DFT results

We ran HSE on Be on the C site (Be_{C}) in 4H-SiC (P63mc) (Wyckoff site 2a, coordination number 4 with Si ligands, mean distance 1.89 Å, each chemical potential equal to the energy per atom of the pure element) (remark: not checked against measurements) and found that its energy of defect formation with the Fermi level at the gap centre is 5.83 eV, its defect charge state q (E_F at midgap) is 0.00 e, its defect formation energy ΔH_D,q (q = +4, E_F = E_V) is 1.99 eV, its defect formation energy ΔH_D,q (q = +3, E_F = E_V) is 2.74 eV, its defect formation energy ΔH_D,q (q = +2, E_F = E_V) is 3.60 eV and its defect formation energy ΔH_D,q (q = 0, E_F = E_V) is 5.83 eV. We ran HSE on interstitial Mg in HfZrO4 (P-1) (an ordered alloy, with the pure elements as reservoirs) (remark: a lower state may be missing; not checked against measurements) and found that its energy of defect formation with the Fermi level at the gap centre is -0.56 eV, its defect charge state q (E_F at midgap) is 2 e, its defect formation energy ΔH_D,q (q = +2, E_F = E_V) is -6.01 eV, its defect formation energy ΔH_D,q (q = +1, E_F = E_V) is -1.24 eV and its defect formation energy ΔH_D,q (q = 0, E_F = E_V) is 3.68 eV.